First-principles data

Task: estimate the HSE06 result for the B–Bi complex (BGe–BiGe) in Ge-I (at the measured lattice, charge 0, C3v symmetry, local vibrational mode: the 2nd highest of 2).
Answer: harmonic vibrational frequency (64-site supercell, single k-point) 486 cm⁻¹

Task: estimate the HSE06 result for the Zn–vacancy complex (ZnAl–VAl) in α-Al2O3 (ground-state configuration in each charge state) (remark: the supercell may bias an open shell's anisotropy; not checked against measurements).
Answer: strain derivative of the defect formation energy, dE_f/dε, for biaxial tension in the (001) plane, q = -2, EF at the VBM -402 meV/%, lowest slope of formation energy vs. tensile strain among defect orientations, uniaxial stress along [100], charge -2, Fermi level at the valence band maximum -155 meV/% and maximum strain derivative of the defect formation energy over orientations, uniaxial tension along [100], charge state -2, Fermi level at the VBM -117 meV/%

Task: estimate the r2SCAN on r2SCAN+rVV10 geometries result for an I atom (bonded to 3 W of the surface; one of 4 alike) of reacted SiI4 (split into Si (on W) and 4 × I (on W)) on bare W(110) (coverage 0.88 per nm²) (remark: other products may be lower).
Answer: net Bader charge of the iodine atom in the ground state -0.39 e, Bader charge of I with the core hole (hole charge included) -0.06 e, change in adsorbate Bader electron population from the ground state to the core-hole state (overestimates electron transfer) 0.77 and spread of the I 3d5/2 initial-state shifts across like atoms (highest minus lowest) 0.31 eV

Q: What does r²SCAN give for the Si_2O≡Si• dangling bond with added OH, near the HfSiO4/Si(001) interface (interface 2 (lower Si(001) face in contact with HfSiO4), 0.6 Å into the Si) (remark: one site in one model; shallow levels aren't counted; a lower structure may be missing)?
A: The q for all EF within the Si band gap is 0.00 e.

Q: What does r2SCAN+rVV10 give for initially bare GaN(10-10), after adsorbing 9.1 HBr per nm² (0.99 nm² cell) (remark: a rebuilt layer, which a real surface needn't reach)?
A: The average Bader charge, before surface modification, on surface N atoms that receive 1 added H is -1.60 e, the mean QTAIM (Bader) atomic charge of surface N in the modified surface, 1 added H attached is -1.52 e, the initial mean bond distance to back-bonded Ga neighbours, intact bonds, for surface N that takes up 1 added H is 1.873 Å and the avg. N-Ga back bond length, modified surface, intact bonds, surface N with 1 added H is 1.929 Å.

Task: estimate the HISS result for interstitial chlorine in amorphous indium gallium zinc oxide (In:Ga:Zn = 2:1:2) (site hosting it as a chloride ion at q = -1, Cl bound to two Zn (2.36, 2.46 Å) and one In (2.64 Å), Fermi energy at the conduction band edge, ½Cl2 reference) (remark: a learned potential made the glass; not checked against measurements; one site in one model).
Answer: formation energy in charge state -1 -0.76 eV

Task: estimate the GGA-PBEsol result for migration of the P_Si–V_Si pair in beta-SiC (path: the lowest for long-range travel, charge 0) (remark: not checked against measurements).
Answer: migration barrier 5.15 eV

Task: estimate the LAK with a full core hole on r2SCAN geometries result for an O atom (of a hydroxyl; neighbours Ga at 1.88 Å (which has 4 O), Ga at 1.91 Å (5 O); H at 0.984 Å; 0.98 Å from the defect) at interstitial H (charge +1; as a hydroxyl; nearest metals Ga at 2.6 Å, Ga at 2.6 Å, Ga at 2.7 Å, Ga at 3.1 Å and In at 3.3 Å) in amorphous indium gallium oxide with an atomic In:Ga ratio of 1:2 (1 eV broadening, energies calibrated against the measured ZnO peak) (remark: such values missed their lab check; a learned potential made the glass; includes a lasting rearrangement of the glass).
Answer: O K-edge XANES onset energy at σ = 0.25 Mb 534.44 eV, O K-edge absorption centroid position in the 528–548 eV window 539.69 eV and photon energy at the only peak of the oxygen K-edge X-ray absorption spectrum 537.1 eV

Task: estimate the optB88-vdW//rev-vdW-DF2 result for the reaction TaH3Cp2(g) + 2/3 Si3H8(g) → TaSi2(s) + 2 CpH(g) + 19/6 H2(g) (remark: this method missed its lab check, putting depositions too far uphill).
Answer: ΔE_elec of reaction -0.40 eV, free energy of reaction, ΔGr, at 200 °C and a partial pressure of 1 bar for each gas -2.47 eV, free energy of reaction, ΔGr, at 300 °C and a partial pressure of 1 bar for each gas -2.88 eV and free energy of reaction, ΔGr, at 400 °C and a partial pressure of 1 bar for each gas -3.30 eV

Task: estimate the HISS result for Ti on Ga's site next to interstitial H in beta-Ga2O3 (C2/m) (on the Ga site with 6 O neighbours at a mean 2.00 Å, net spin 0 μB at charge +2 and 1 μB at charge +1, in a metastable form at charge +1) (remark: the pair isn't bound at some charges; the host also self-traps holes; such barriers missed their lab check, and real ones can be far lower).
Answer: classical barrier to hole trapping by the defect in charge state +1, from configuration-coordinate curves 1.22 eV and Marcus-theory energy barrier to hole capture, initial charge +1 1.05 eV

Q: What does HSE06 ΔSCF on r2SCAN+rVV10 geometries give for an F atom (bonded to B; one of 3 alike) of intact adsorbed BF3 on NH2- and H-passivated Si(100)-2×1 (one of each per dimer, NH2 lining one side of the row and H the other) (adsorbate coverage of 0.85 per nm²) (remark: its lab check passed, but had no case like this)?
A: The F 1s binding energy (referenced to the vacuum level of the adsorbate-free surface, calibrated to one measured line) is 690.02 eV.

Task: estimate the r2SCAN-D4//ωB97X-D3(BJ) result for electron-impact dissociative ionization of gaseous Pt(NH2)(acac) to neutral Pt(NH2) and a rearranged acac⁺ cation, with 2 electrons leaving (acac: acetylacetonato) (remark: not checked against measurements).
Answer: thermochemical onset at 0 K 12.11 eV